First-principles data

At the r²SCAN level, a Zn atom (bonded to 4 O; 3.60 Å from the defect) at an O vacancy holding two H (charge 0; as two H on metals; the missing O was bonded to 1 Ga and 3 Zn; nearest metals Ga at 1.8 Å, Zn at 2.1 Å, Zn at 2.2 Å, Zn at 3.1 Å and Zn at 3.2 Å) in amorphous Ga-Zn mixed oxide with a molar Ga-to-Zn ratio of 1:2 (remark: not checked against measurements; a learned potential made the glass; includes a lasting rearrangement of the glass; with the core hole its sign may differ) shows an initial-state Zn 1s binding-energy shift (relative to its element's mean in the defect-free film) of -0.01 eV and an initial-state Zn 1s binding-energy shift (relative to the same atom without the defect) of -0.06 eV.
At the r²SCAN level, a Zn atom (neighbours O at 1.94, 2.03 and 2.05 Å; H at 1.64 Å; nearest metal Ga at 3.15 Å; 1.64 Å from the defect) at interstitial H (charge -1; as H on metal; nearest metals Zn at 1.6 Å, Ga at 1.9 Å, Ga at 3.0 Å, Ga at 3.1 Å and Ga at 3.2 Å) in amorphous phase of In-Ga-Zn-O with 1:2:1 cation stoichiometry (remark: not checked against measurements; a learned potential made the glass; usually not the lowest form at this charge; without the cell's charged background, about 0.2 eV higher per unit of positive charge; with the core hole its sign may differ) shows an initial-state Zn 1s binding-energy shift (relative to its element's mean in the defect-free film) of 0.27 eV and an initial-state Zn 1s binding-energy shift (relative to the same atom without the defect) of 0.18 eV.
According to r²SCAN, a Zn atom (bonded to 4 O; 3.64 Å from the defect) (the higher in shift of 2 such) at interstitial H (charge -1; as a hydroxyl; nearest metals Ga at 2.4 Å, Ga at 2.6 Å, Ga at 2.6 Å, Zn at 2.7 Å and Zn at 2.8 Å) in amorphous phase of In-Ga-Zn-O with 1:1:4 cation stoichiometry (remark: not checked against measurements; a learned potential made the glass; it may ionize in a larger cell; metals trap two of the electrons, and in HSE06 such forms are almost never as stable as charge +1; includes a lasting rearrangement of the glass; without the cell's charged background, about 0.2 eV higher per unit of positive charge; with the core hole its sign may differ) has an initial-state Zn 1s binding-energy shift (relative to its element's mean in the defect-free film) of 0.86 eV and an initial-state Zn 1s binding-energy shift (relative to the same atom without the defect) of 0.44 eV.
According to r²SCAN, a Zn atom (bonded to 4 O; 2.78 Å from the defect) at interstitial H (charge -1; as a hydroxyl; nearest metals Ga at 2.4 Å, Zn at 2.6 Å, Zn at 2.7 Å, Zn at 2.8 Å and Zn at 2.8 Å) in amorphous Ga-Zn mixed oxide with a molar Ga-to-Zn ratio of 1:5 (remark: not checked against measurements; a learned potential made the glass; metals trap two of the electrons, and in HSE06 such forms are almost never as stable as charge +1; includes a lasting rearrangement of the glass; without the cell's charged background, about 0.2 eV higher per unit of positive charge; with the core hole its sign may differ) has an initial-state Zn 1s binding-energy shift (relative to its element's mean in the defect-free film) of 0.40 eV and an initial-state Zn 1s binding-energy shift (relative to the same atom without the defect) of 0.17 eV.
At the r²SCAN level, a Zn atom (bonded to 3 O; to 4 O without the defect; 1.70 Å from the defect) at an O vacancy (charge 0; the missing O was bonded to 3 Zn; nearest metals Zn at 1.5 Å, Zn at 1.7 Å, Zn at 1.7 Å, Zn at 2.9 Å and Zn at 3.2 Å) in amorphous In-Zn mixed oxide with a molar In-to-Zn ratio of 1:2 (remark: not checked against measurements; a learned potential made the glass; with the core hole its sign may differ) shows an initial-state Zn 1s binding-energy shift (relative to its element's mean in the defect-free film) of 0.88 eV and an initial-state Zn 1s binding-energy shift (relative to the same atom without the defect) of 0.79 eV.
At the r²SCAN level, a Zn atom (bonded to 4 O; 2.50 Å from the defect) at interstitial H (charge -1; as a hydroxyl; nearest metals In at 2.2 Å, Zn at 2.3 Å, Zn at 2.3 Å, Zn at 2.5 Å and Zn at 2.8 Å) in amorphous In-Zn mixed oxide with a molar In-to-Zn ratio of 1:1 (remark: not checked against measurements; a learned potential made the glass; it may ionize in a larger cell; metals trap two of the electrons, and in HSE06 such forms are almost never as stable as charge +1; without the cell's charged background, about 0.2 eV higher per unit of positive charge; with the core hole its sign may differ) shows an initial-state Zn 1s binding-energy shift (relative to its element's mean in the defect-free film) of 0.29 eV and an initial-state Zn 1s binding-energy shift (relative to the same atom without the defect) of 0.00 eV.
According to r²SCAN, a Zn atom (bonded to 4 O; 3.35 Å from the defect) at interstitial H (charge -1; as a hydroxyl; nearest metals Ga at 2.4 Å, Zn at 2.7 Å, Ga at 2.8 Å, Ga at 3.0 Å and Ga at 3.0 Å) in amorphous Ga-Zn mixed oxide with a molar Ga-to-Zn ratio of 2:1 (remark: not checked against measurements; a learned potential made the glass; metals trap two of the electrons; without the cell's charged background, about 0.2 eV higher per unit of positive charge; with the core hole its sign may differ) has an initial-state Zn 1s binding-energy shift (relative to its element's mean in the defect-free film) of -0.47 eV and an initial-state Zn 1s binding-energy shift (relative to the same atom without the defect) of -0.01 eV.
At the r²SCAN level, a Zn atom (bonded to 5 O; to 4 O without the defect; 2.56 Å from the defect) at interstitial H (charge -1; as a hydroxyl; nearest metals Zn at 2.6 Å, Ga at 2.6 Å, Zn at 2.7 Å, Zn at 2.8 Å and Ga at 2.9 Å) in amorphous Ga-Zn mixed oxide with a molar Ga-to-Zn ratio of 1:1 (remark: not checked against measurements; a learned potential made the glass; metals trap two of the electrons; without the cell's charged background, about 0.2 eV higher per unit of positive charge; with the core hole its sign may differ) shows an initial-state Zn 1s binding-energy shift (relative to its element's mean in the defect-free film) of -0.43 eV and an initial-state Zn 1s binding-energy shift (relative to the same atom without the defect) of -0.81 eV.
According to r²SCAN, a Zn atom (bonded to 4 O and 1 H; to 4 O without the defect; 2.05 Å from the defect) at interstitial H (charge -1; as H on metal; nearest metals Zn at 1.6 Å, Zn at 1.9 Å, Zn at 2.1 Å, Zn at 3.0 Å and Zn at 3.1 Å) in amorphous In-Zn mixed oxide with a molar In-to-Zn ratio of 1:5 (remark: not checked against measurements; a learned potential made the glass; usually not the lowest form at this charge; without the cell's charged background, about 0.2 eV higher per unit of positive charge; with the core hole its sign may differ) has an initial-state Zn 1s binding-energy shift (relative to its element's mean in the defect-free film) of -0.20 eV and an initial-state Zn 1s binding-energy shift (relative to the same atom without the defect) of -0.33 eV.
At the r²SCAN level, a Zn atom (bonded to 3 O; 2.49 Å from the defect) at interstitial H (charge -1; as a hydroxyl; nearest metals Zn at 2.3 Å, Zn at 2.5 Å, Ga at 2.6 Å, Ga at 2.6 Å and Zn at 2.7 Å) in amorphous phase of In-Ga-Zn-O with 1:3:6 cation stoichiometry (remark: not checked against measurements; a learned potential made the glass; it may ionize in a larger cell; metals trap two of the electrons, and in HSE06 such forms are almost never as stable as charge +1; without the cell's charged background, about 0.2 eV higher per unit of positive charge; with the core hole its sign may differ) shows an initial-state Zn 1s binding-energy shift (relative to its element's mean in the defect-free film) of 0.45 eV and an initial-state Zn 1s binding-energy shift (relative to the same atom without the defect) of -0.38 eV.
At the r²SCAN level, a Zn atom (bonded to 4 O; 2.40 Å from the defect) at interstitial H (charge +1; as a hydroxyl; nearest metals Zn at 2.3 Å, Zn at 2.4 Å, Zn at 2.5 Å, Ga at 2.6 Å and In at 2.9 Å) in a-InGaZnO$_{4}$ obtained at a quenching rate of 3 K ps⁻¹ (remark: not checked against measurements; a learned potential made the glass; includes a lasting rearrangement of the glass; without the cell's charged background, about 0.2 eV higher per unit of positive charge; with the core hole its sign may differ) shows an initial-state Zn 1s binding-energy shift (relative to its element's mean in the defect-free film) of 0.17 eV and an initial-state Zn 1s binding-energy shift (relative to the same atom without the defect) of -0.38 eV.